At the BEEF-vdW level, the (11-20) face of Zr3NbC2N2 (R-3m, No. 166) (film 4.8 angstroms in thickness) shows a work function of 3.48 eV. According to GGA-PBEsol, Ti4Au4Al3Tl (P-43m, No. 215) (remark: doubtful) has a hole mass (harmonic mean over directions) of 0.783 m_e. At the GGA-PBEsol level, the (0001) surface of Pd3Zn2Al2 (R-3m) (6.8 Å film) shows a density of states within about 0.2 eV of the Fermi level of 0.464 states/eV per atom. At the PBEsol+DMFT level, neutral Co_Pt in Co4PtNi (P6/mmm, No. 191) (periodic cell with 36 atoms) shows a largest lasting moment of a d shell in the paramagnet of 1.274 μB and a largest instantaneous moment of a d shell of 1.782 μB. At the r²SCAN level, Ga6NAs4Sb (Cm) shows a lattice constant a of 14.71 Å, a lattice constant b of 3.911 Å and a lattice constant c of 9.314 Å. According to GGA-PBEsol, YSc2InN4 (Imma, No. 74) has a lowest optical phonon at the zone centre (negative if imaginary) of 102.2 cm⁻¹. According to vdW-DF2, KFeMo2O8 (P-3m1, No. 164) has a calculated widest gap near the Fermi level of 0.725 eV and a calculated gap between filled and empty levels of 0.725 eV. According to r²SCAN, YFeAl4 (Pmma, No. 51) has a lattice constant a of 7.594 Å, a lattice constant b of 3.996 Å, a lattice constant c of 6.703 Å, a density of 4.126 g/cm³, a mean distance to the nearest neighbour of 2.505 Å and a shortest distance between two atoms of 2.292 Å. At the r²SCAN level, neutral N_i in V2Mo7 (P-3m1, No. 164) (periodic cell with 36 atoms) shows a largest shift of a host atom of 0.330 Å. According to MACE-MPA-0 (machine-learned potential), neutral v_Ga (site 3 of 5) in InGa5AlSb7 (Cm, No. 8) (28-site supercell, all Δμ = 0 relative to the elemental phases) has a defect formation energy of 1.35 eV. According to r²SCAN, P substituting for Se (site 3 of 4) in Cd3HgSe4 (Pm) (25% P) has a lattice constant a of 7.094 Å, a lattice constant b of 4.222 Å, a lattice constant c of 7.452 Å, a mean distance from the doped site to its 4 nearest neighbours of 2.515 Å and a change in volume per atom of -3.949 %. According to vdW-DF2, the (11-20) surface of ZnPbF6 (R-3) (13.1 Å film) has an ionization potential of 9.67 eV. According to HSE, Nb_Hf in HfPd2Cu (Pmmn, No. 59) (1 of 8 replaced) has a substitution energy of 1.42 eV. According to SCAN+rVV10, the (11-20) surface of ZrNbCGe (P-3m1) (8.1 Å film) (remark: doubtful: it includes the strain energy of another functional's geometry) has a surface energy of 2.43 J/m². According to MEAM (force field), Pt7Ni4 (P-1, No. 2) has a volume of 13.7 Å³ per atom. At the PBEsol+DMFT level, Mo_Sc in rock-salt scandium nitride (1 of 16 replaced) shows a largest lasting moment of a d shell in the paramagnet of 1.254 μB and a largest instantaneous moment of a d shell of 2.028 μB. According to BEEF-vdW, Nb2Co7 (C2/m, No. 12) has a net moment of 0.69 μB per atom. According to r²SCAN, Be substituting for Co in Co (Fm-3m) (1 in 27) has a substitution energy of -0.01 eV. According to MACE-MPA-0 (machine-learned potential), BaCa2MgSnSiO8 (P3, No. 143) has an energy of formation of -2.74 eV per atom. According to GGA-PBEsol, As_Ta in WC-type tantalum nitride (1 of 18 replaced) has a density of states within about 0.4 eV of the Fermi level of 0.107 states/eV per atom. At the r²SCAN+rVV10 level, the (11-20) face of SrFeO6I (P312, No. 149) (film 5.2 angstroms in thickness) (remark: not the ground state) shows an electron affinity of 5.54 eV. According to GGA-PBEsol, InGa3Al2P6 (C2, No. 5) has a longitudinal speed of sound in a polycrystal of 6.219 km/s, a transverse speed of sound in a polycrystal of 3.524 km/s and an elastic Debye temperature of 422.6 K. According to HSE, the (110) face of Ti4Ta4W3 (C2/m, No. 12) (film 4.5 angstroms in thickness) has a work function of 4.38 eV. At the r²SCAN level, Ni_Rh (next to 8 Rh and 4 V) in VRh6Ga (P4/mmm, No. 123) (1 of 24 replaced) shows a substitution energy of 0.14 eV.